CdSiSeTe2, 2D form, two layers, parallel, Te over Si by LDA (remark: doubtful) → workfunction 4.86 eV